First-principles data

According to r2SCAN, La2Ag4Zn3 [Fmmm] has a formation energy of -0.29 eV per atom.
At the r2SCAN level, BaCa2Y [P4/mmm] shows a formation energy of 0.12 eV per atom.